Calculated properties

When the Sn impurity on the (111) surface of cubic cobalt metal (Co) [Fm$\bar{3}$m, cubic] (Sn substituting for an edge Co atom of the close-packed B-type step (triangular microfacet) on unreconstructed vicinal (332), terrace width 11.3 Å, one Sn per 7.3 Å of step) is calculated with r²SCAN+rVV10 on rescaled PBEsol geometries, the Sn site moment, m(Sn) is 0.1 μ_B.